DFT results

We ran r²SCAN with semicore states on a Zn atom (bonded to 5 O at 2.03 to 2.08 Å) (the lower in coupling of 2 such) in amorphous mixed oxide of indium, gallium and zinc in the atomic proportions 5:1:6 (undefected host, quenched structure no. 5) (remark: such values missed their lab check; a learned potential made the glass) and found that its ⁶⁷Zn quadrupole coupling constant (C_Q) is -10.4 MHz.